First-principles data

## electron-induced ion-pair dissociation of gaseous Ir(CO)(N2) into CO⁺ and Ir(N2)⁻
ωB97M-V//ωB97X-D3(BJ) results
remark: not checked against measurements; unsure, as CCSD(T) disagrees; a ground state's spin is unsure
0 K thermochemical limit for the reaction: 16.21 eV

## alpha-BeO, indium at the beryllium position, charge +1, no free-carrier scattering, averaged over directions
PBEsol (partly with r²SCAN force constants) + T-matrix and Boltzmann transport results
remark: the same calculation in r2SCAN missed its lab check on dopants that give free carriers; the defect's scattering is probably a little low; from a small supercell, whose images affect the defect strongly
κL at 300 K with 1 × 10¹⁷ defects/cm³: 370 W m⁻¹ K⁻¹
phonon thermal conductivity at 300 K and a defect density of 1 × 10¹⁸ cm⁻³: 360 W m⁻¹ K⁻¹
phononic thermal conductivity at 300 K with 1 × 10¹⁹ defects per cubic centimetre: 310 W m⁻¹ K⁻¹
κph (T = 300 K, N_def = 1 × 10²⁰ cm⁻³): 156 W m⁻¹ K⁻¹
κph (T = 300 K, n_def = 1 × 10²¹ cm⁻³): 36.1 W m⁻¹ K⁻¹

## breakdown of BHOH already adsorbed on ruthenium (0001) into BH* and OH*
rev-vdW-DF2 results
remark: this method missed its lab check; a bond is so stretched that an adsorbate may be little more than its pieces
forward barrier Ea,fwd, referenced to the adsorbed reactant: 1.70 eV

## monoclinic ZrO2 (P21/c), interstitial H next to interstitial H, charge -1, spin 1/2, about C1 symmetry, nucleus: Zr with 7 O at 2.04 to 2.31 Å, 4.01 Å from the atom with the most spin
HSE06 hybrid DFT results
remark: hardly checked against measurements for such a metal; this charge is never the stable one; much of the isotropic part may be the PAW potential's error; the isotropic part is numerically unsure by about 3 MHz; the orbital term is left out, and may be large; the isotropic part lacks core polarization
smallest-magnitude principal value of the ⁹¹Zr hyperfine tensor: 4.21 MHz
intermediate-magnitude principal value of the ⁹¹Zr hyperfine tensor: 4.65 MHz
⁹¹Zr hyperfine interaction tensor eigenvalue of greatest magnitude: 6.59 MHz

## gas-phase dissociation BCl2(dmae) → BCl(dmae) + Cl, dmae: 2-dimethylaminoethoxo
B2GP-PLYP-D3(BJ)//ωB97X-D3(BJ) results
remark: not checked against measurements
BDE at 0 K: 5.10 eV

## gas-phase ion-pair formation e⁻ + Ta(NtBu)H → TaH⁻ + NtBu⁺ (rearranged) + e⁻
B2GP-PLYP-D3(BJ)//ωB97X-D3(BJ) results
remark: not checked against measurements; a ground state's spin is unsure; lacks the spin-orbit correction
0 K thermochemical limit for the reaction: 11.74 eV

## polar orthorhombic (Pca21) ZrO2 with Ba on 3.12% of the cation sites and compensating vacancies on 1.56% of the O sites, (001) film at -2% biaxial strain, one quasi-random Zr31BaO63 cell, lowest unconstrained path found for polarization reversal in 32 formula units
HSE06 on r²SCAN+rVV10 geometries results
remark: not checked against measurements; the path passes a structure below both polar states
barrier height for polarization switching: 29.1 meV per formula unit

## polar orthorhombic (Pca21) HfO2 with Gd on 12.5% of the cation sites and compensating vacancies on 3.12% of the O sites, (111) film at +2% biaxial strain, one quasi-random Hf28Gd4O62 cell
r²SCAN+rVV10 results
theoretical density: 9.890 g/cm3
effective polar vibrational mode frequency: 254 cm-1

## Br atom loss from gaseous MoCl3Br to form MoCl3
ωB97M-V//ωB97X-D3(BJ) results
remark: not checked against measurements
BDE at 0 K: 2.61 eV

## methylated amorphous SiO2 with 2.8 × 10¹⁴ Si-CH3/cm² and 1.4 × 10¹⁴ OH/cm² (SiOCH model), reaction [C2H3O2]* + Ru(acac)3 → acac* + [C2H3O2]Ru(acac)2 (Ru(acac)3 = tris(acetylacetonato)ruthenium) at a full inhibitor layer of acetic acid (bound by AcOH + OH* → C2H3O2* + H2O; 0.7 per nm²), 1.45 nm² cell, gas at 10 Pa
transition-state theory on rev-vdW-DF2//r²SCAN+rVV10 results
remark: not checked against measurements; a higher saddle may lie on the way; an unconfirmed saddle; crowded by its periodic images; one patch of a glass that a learned potential made; the slab may have a lower form; with estimated vibrations
decadic logarithm of the rate coefficient in s⁻¹ for reaction out of the adsorbed state at 250 °C: -13.6

## gaseous Pt(CO)3(PH3), name: tricarbonyl(phosphine)platinum
r²SCAN-D4//ωB97X-D3(BJ) results
remark: not checked against measurements
VIE: 8.49 eV
ionization energy (adiabatic): 7.83 eV
adiabatic electron affinity (AEA) with the anion as a loose complex of fragments: 1.08 eV
vertical detachment energy (VDE) of the anion as a loosely bound fragment complex: 1.70 eV

## gas-phase reaction SbH2(nPr) → SbH + C3H8
transition-state theory on ωB97M(2)//PBE0-D3(BJ) results
remark: not checked against measurements; the products need a change of spin
log10 of the high-pressure-limit unimolecular rate constant k∞ in s⁻¹ at 200 °C: -6.7
log10 of the high-pressure-limit unimolecular rate constant k∞ in s⁻¹ at 300 °C: -3.1
log10 of the high-pressure-limit unimolecular rate constant k∞ in s⁻¹ at 400 °C: -0.6

## Al atom dissolved interstitially in amorphous Ta2O5, charge +3, Fermi level at mid-gap, mean over cells' lowest sites
HSE06 on r²SCAN geometries results
remark: not checked against measurements; a learned potential made the glass
E_sol (ref. free Al atom): -9.44 eV

## InGaZnO4 (P2/m), interstitial F, Ga and Zn ordered in rows, charge +2, spin 3/2, about Cs symmetry, nucleus: F with 1 Ga at 1.92 Å and 2 Zn at 1.99 to 2.00 Å, part of the defect, 4.45 Å from the atom with the most spin
PBEsol on HSE06 geometries results
remark: in a test radical the isotropic part was over 25% off the all-electron value
¹⁹F isotropic hfc constant: -7.73 MHz
¹⁹F dipolar hyperfine coupling T (A∥ = A_iso + 2T): -15.3 MHz

## B- and P-doped silica glass with B:P:Si = 3:2:14 (simulated as Si28B6P4O75), one Ne atom, at one cell's lowest site, centred 2.86 Å from the nearest atom of the undisturbed glass, closest contact Ne to O 2.88 Å
r²SCAN+rVV10 results
remark: not checked against measurements; the glass is a bond-switching model
insertion energy (from the gas phase, negative when bound): -0.16 eV
zero-point energy (ZPE) contribution to the energy of solution: 0.01 eV

## O2 on the bare copper (100) surface, coverage 0.99 per nm², intact
r²SCAN+rVV10 results
remark: this method missed its lab check
binding energy to the surface (negative if bound): -2.05 eV

## Al-Ta compound Al3Ta (I4/mmm), 0.2 at.% excess Al, D022 structure
RPBE + dilute-defect thermodynamics results
remark: the same calculation in r2SCAN missed its lab check on diffusion in compounds
total effective activation energy (vacancy formation plus migration) for diffusion perpendicular to the c axis by Al vacancies at 300 °C: 2.76 eV
effective activation energy for diffusion in the basal plane via the Al antisite-vacancy pair at 300 °C (formation + migration): 4.76 eV
effective activation energy for diffusion in the basal plane via the Ta antisite-vacancy pair at 300 °C (formation + migration): 5.54 eV
effective activation energy for Al interstitial-mediated diffusion in the basal plane at 300 °C (formation + migration): 4.57 eV
effective activation energy for Ta interstitial-mediated diffusion in the basal plane at 300 °C (formation + migration): 8.23 eV

## the product complex of the gas-phase reaction Hf(CH3)2Cp2 + Si(OH)(OSiH3)3 → Hf(CH3)Cp2(OH) + Si(CH3)(OSiH3)3, singlet; second reactant: a molecular model of a lone silanol; surface modeled: silica
r²SCAN-D4//ωB97X-D3(BJ) results
remark: not checked against measurements
enthalpy change from the free reactants at 298 K: -86.1 kJ/mol

## β-Si3N4, rhodium at the silicon position, net spin 1 μB at charge -4 and 0 μB at charge -5
HSE06 hybrid DFT results
remark: an unsure charge correction
(4-/5-) charge transition level above the VBM: 5.60 eV
(4-/5-) charge transition level below the CBM: 0.17 eV

## rearranged, otherwise clean β-Ga2O3(010) slab with HCl adsorbed at an areal density of 10.2 nm⁻², 1.37 nm² cell
r²SCAN+rVV10 results
remark: a rebuilt layer, which a real surface needn't reach; from a provisional projection
average ICOHP of the intact Ga–O back bonds before surface modification (lifted surface Ga bonded to 3 added Cl): -6.73 eV
average ICOHP of the intact Ga–O back bonds after modification for a lifted surface Ga atom bonded to 3 added Cl: -4.70 eV

## F substituting for Se in free-standing monolayer 1T-ZrSe2
rev-vdW-DF2 results
remark: a shallow level, mostly set by the cell's size; depends on the cell's size; such values missed their lab check
(+/0) charge transition level above the VBM: 0.32 eV
(+/0) charge transition level below the CBM: 0.13 eV
Fermi-level position of the +1/0 charge-state transition, with the vacuum level as zero: -5.44 eV

## polar orthorhombic (Pca21) ZrO2 with Sb on 6.25% of the cation sites and compensating vacancies on 1.56% of the O sites, stress-free, one quasi-random Zr30Sb2O63 cell, uniform polarization reversal with the polar and spacer layers swapping roles
r2SCAN meta-GGA results
remark: the same calculation in r2SCAN+rVV10 missed its lab check; real films switch at far lower fields
ideal coercive field from the steepest point of the switching energy profile, forward: 11.0 MV/cm
backward-switching intrinsic Ec, from the steepest gradient of the energy–polarization path: 8.4 MV/cm

## W(110) (clean surface), surface W atom (bonded to H and 10 W; level with the adsorbate-free surface's top heavy atom; one of 2 alike) beside reacted MeSH (split into CH3S (on W) and H (on W)), coverage 0.88 per nm²
r²SCAN+rVV10 results
remark: other products may be lower
r(W-H): 1.90 angstrom
shortest W–W bond: 2.69 angstrom
d_max(W–W): 3.16 angstrom

## amorphous ternary oxide containing indium and gallium in a mole ratio of 1 to 2, O atom (bonded to 1 In and 2 Ga at 1.89 to 2.05 Å), defect-free, quenched sample 2
r²SCAN with semicore states results
remark: such values missed their lab check; a learned potential made the glass
¹⁷O NMR quadrupolar coupling parameter C_Q: 4.92 MHz

## short-circuited IrAl(110)/Hf0.5Zr0.5O2(001)/IrAl(110) capacitor with a ferroelectric Pca2_1 film, 8 cation planes thick, ordered alloy, CsCl-type IrAl strained to fit the film, abrupt single-domain model, polarization counted from cubic fluorite, polarized from bottom to top, with one O vacancy in the outermost layer at the top interface, one per 79 Å², neutral cell
RPBE on r²SCAN+rVV10 geometries results
remark: not checked against measurements
uncorrected vacancy formation energy referenced to O2 at 0 K: 3.15 eV

## rutile-phase TiO2 containing 1 Mg in place of Ti and 1 vacant O site per 8 formula units, lowest arrangement found, (001) film at +2% biaxial strain, space group Cm, the ideal rutile cell's axes a ≤ b
r²SCAN+rVV10 results
remark: not checked against measurements; functionals disagree on whether it's polar; the cell is polar, so this may be a frozen ferroelectric's response; undoped rutile TiO2 comes out much too soft; includes local shifts around the defects
P_ionic from formal oxidation states: 13.0 μC/cm²

## the reaction SiH* → H* + Si* on Mo(110) precovered with 6.2 Br per nm², 1.12 nm² cell
harmonic transition-state theory on optB88-vdW//rev-vdW-DF2 results
remark: the same calculation in rev-vdW-DF2 missed its lab check on clean surfaces' barriers
log10(k1/s⁻¹), forward step, T = 200 °C: 8.7
log10(k1/s⁻¹), forward step, T = 300 °C: 9.5
log10(k1/s⁻¹), forward step, T = 400 °C: 10.1
log10 of the reverse rate coefficient in s⁻¹ per surface site at 300 °C, for unit coverages of the reacting species: 8.9

## amorphous HfO2 with 6.7 OH per 100 Å² of surface, dichlorobis(cyclopentadienyl)hafnium adsorbed on a full inhibitor layer of bis(dimethylamino)dimethylsilane (bound by SiMe2(NMe2)2 + H* → SiC4H12N* + C2H7N; 1.7 per nm²), less one molecule per cell,, 1.19 nm² cell
transition-state theory on ωB97M-V//r²SCAN+rVV10 results
remark: not checked against measurements; one patch of a glass that a learned potential made; with estimated vibrations
Arrhenius E_des for intact molecular desorption at 250 °C: 1.35 eV
log10 of the molecular desorption rate constant in s⁻¹ at 150 °C: 1.5
log10 of the molecular desorption rate constant in s⁻¹ at 250 °C: 4.6
log10 of the molecular desorption rate constant in s⁻¹ at 350 °C: 6.7

## diamond cubic Si, defect pair of an interstitial carbon atom and a substitutional indium dopant, charge -1, Cs symmetry
HSE06 at r²SCAN's lattice results
average C–Si bond length (3 bonds of the defect C, 64-site supercell, single k-point): 1.766 angstrom

## clean (100) surface of TiN, reaction [C2H3O2]* + Mo(C6H6)2 → [C2H3O2]Mo(C6H6)* + C6H6 at a full inhibitor layer of acetic acid (bound by AcOH → C2H3O2* + ½ H2; 5.6 per nm²), 1.78 nm² cell, gas at 10 Pa
transition-state theory on optB88-vdW//r²SCAN+rVV10 results
remark: not checked against measurements; a structure isn't fully relaxed; from a constrained structure, not a true saddle; with estimated vibrations
decadic logarithm of the reaction probability per incident molecule at 250 °C: -32.7

## gaseous LaCl2(SMe), name: dichloro(methanethiolato)lanthanum
CCSD(T)//ωB97X-D3(BJ) results
remark: not checked against measurements
VIE: 9.27 eV
IP_ad (cation rearranges during geometry optimization): 8.35 eV
vertical electron affinity (VEA): 1.24 eV
adiabatic electron affinity Eea: 1.37 eV
VDE of the anion: 1.43 eV

## a-InGaZnO (In:Ga:Zn = 3:1:2), O atom (bonded to 1 In, 1 Ga and 2 Zn; 3.64 Å from the defect) at an O vacancy holding two H (charge +2; as one H on metal and a hydroxyl; the missing O was bonded to 4 In; nearest metals In at 2.0 Å, In at 2.2 Å, In at 2.3 Å, In at 2.5 Å and Ga at 3.5 Å)
HSE06 on r²SCAN geometries results
remark: such values missed their lab check; a learned potential made the glass; includes a lasting rearrangement of the glass
¹⁷O NMR quadrupolar coupling parameter C_Q: -2.17 MHz